DFT results

Task: estimate the r²SCAN result for Pd on Si's site at the perfect screw dislocation in Si (space group Fd-3m) (Burgers vector 1/2⟨110⟩, line along ⟨110⟩, core structure: glide set, reconstructed with a double period, one defect per 15.4 Å of line) (remark: this method missed its lab check).
Answer: defect–dislocation interaction energy at defect charge q = 0, with attraction counted as positive 1.71 eV

Task: estimate the r²SCAN result for He interstitial at the C-core 90° basal Shockley partial dislocation in SiC (space group P6_3mc, No. 186) (4H polytype, Burgers vector 1/3⟨1-100⟩, line along ⟨11-20⟩, glide plane (0001), core structure: glide set, with the double-period reconstruction, one defect per 12.3 Å of line) (remark: this method missed its lab check in Si).
Answer: defect–dislocation interaction energy, attraction counted as positive, Fermi energy 0.48 eV above the valence band edge 0.63 eV and defect–dislocation interaction energy, attraction counted as positive, Fermi energy 2.4 eV above the valence band edge 0.63 eV